Computed values

Within LDA, C2H3AuClN (space group P21/m) (at 0.5 GPa) is found to have a computed band gap of 3.5 eV.

Within HSEsol, ε-TeI4 (biaxial ε_∥ = +2.4%, (001) plane) (remark: doubtful: the step to a band edge, which was taken from another method's bands, may not hold here) is found to have a computed band gap of 2.6 eV.

Bi2Al2Te3S3 (space group Pm) was studied in r2SCAN+D3(BJ), where its computed band gap equals 0.7 eV.

Within r²SCAN, K2PbF2I4 (space group No. 139) is found to have a volume per atom of 35 Å³/atom.

Within evGW@r2SCAN, ZrSnPt2Se8 (space group No. 1) (biaxial ε_∥ = +2%, (001) plane) is found to have a computed band gap of 1.3 eV.

Within PBEsol, Sc6TeSe (space group Amm2) (+3% biaxial strain in the (001) plane, other dimensions held) (remark: doubtful: the average over energy may be far from the value at the Fermi level itself, and can even change the other way) is found to have an electronic density of states near the Fermi level (within about 0.2 eV) of 1.231 states/eV per atom.

Within SevenNet-0 (machine-learned potential), BaCuMnTe3 (space group No. 11) (remark: without LO-TO splitting) is found to have a highest phonon wavenumber at q = 0 (without LO–TO splitting) of 156 cm⁻¹.

Mg2CdZnS4 (space group P3m1) was studied in PBEsol, where its conduction-band effective mass equals 0.20 mₑ.

Within PBEsol, Ta2NbIr3Ga3 (space group Amm2) (Amm2 order with 0% unlike pairs) is found to have an electronic density of states near the Fermi level (within about 0.4 eV) of 0.374 states/eV per atom.

Sc2MnRu3 (space group No. 164) was studied in r²SCAN, where its enthalpy of formation equals -0.4 eV per atom.

Within PET-MAD-S 1.6 (machine-learned potential), Hf5Al (space group No. 189) is found to have a lowest zone-center optical phonon frequency (negative if imaginary) of 84.32 cm⁻¹.

Within PBEsol, MnCuPt6 (space group I4/mmm) is found to have a net magnetic moment μ of 0.0 μ_B/atom.

C18H10F3NO6S4 (space group No. 2) (at 3 GPa) was studied in HSE06+D3(BJ), where its computed band gap equals 1.7 eV.

Within evGW@r2SCAN, GaAlBAs3 (space group No. 8) is found to have a computed band gap of 1.5 eV.

Within PBEsol, Lu3CuO6 (space group No. 2) (uniaxial strain ∥ [010]: +3%) (remark: doubtful) is found to have a hole conductivity effective mass (directional harmonic mean) of 1.345 mₑ.

Ta3Cr5 (space group No. 65) (uniaxially strained by +3% along [010], zero transverse strain) was studied in OFR2, where its computed band gap equals 0.0 eV.